DFT results

- Ba₂N₂F (space group C2/c): LDA (remark: doubtful: it includes the strain energy of another functional's geometry) formation energy from the elements -1.86 eV atom⁻¹
- MgPd₂Sn (space group Fm-3m): HSE06 formation energy from the elements -0.85 eV atom⁻¹
- HgGa₂PbBr₄ (space group C2/m): optB88-vdW formation energy from the elements -0.90 eV atom⁻¹
- Cu₃SbS₄ (space group P-43m), +2.4% uniaxial strain along [111], other dimensions held: optB88-vdW electronic density of states near the Fermi level (within about 0.2 eV) 0.444 states/eV per atom, strain energy 3.961 meV atom⁻¹, longitudinal stress in uniaxial tension (+) or compression (−) 2.469 GPa